Computed values

LAK on r2SCAN geometries predicts that an O atom (bonded to 4 In; 3.70 Å from the defect) at interstitial H (charge -1; as a hydroxyl; nearest metals In at 2.4 Å, In at 2.5 Å, In at 2.5 Å, In at 2.6 Å and In at 3.1 Å) in amorphous In-Ga-Zn oxide (In:Ga:Zn = 10:1:1) (remark: such values missed their lab check; a learned potential made the glass; it may ionize in a larger cell; metals trap two of the electrons, and in HSE06 such forms are almost never as stable as charge +1; includes a lasting rearrangement of the glass) has a quadrupole coupling C_Q of ¹⁷O of 2.03 MHz.
r2SCAN with semicore states gives an O atom (bonded to 1 Ga and 2 Zn at 1.84 to 2.09 Å) in InGaZnO4 in a low-density amorphous state at 5.24 g/cm³ (melt-quench model no. 1, without defects) (remark: such values missed their lab check; a learned potential made the glass) a quadrupole coupling C_Q of ¹⁷O of 3.87 MHz.